Simulation summary

With RPBE + Boltzmann transport, we obtain for CaNi2Si2 [I4/mmm, no. 139] (remark: the same calculation in r2SCAN missed its lab check) a ρph along the a axis at 295 K of 14.4 μΩ cm, a ρph along the c axis at 295 K of 12.6 μΩ cm and a phonon-limited electrical resistivity at 295 K, averaged over directions of 13.7 μΩ cm.

With r2SCAN+rVV10//rev-vdW-DF2, we obtain for the reaction SiH4* → SiH3* + H* on Si-terminated CoSi2(111) precovered with 3.6 CO per nm² (in-plane cell area 1.12 nm²) (remark: the same calculation in rev-vdW-DF2 missed its lab check on clean surfaces' barriers) a barrier height from the adsorbed reactant to the transition state of 0.61 eV, a reverse reaction barrier with respect to separately adsorbed products of 1.29 eV and a transition-state level on the energy profile, with the gas-phase reactant as zero of 0.34 eV.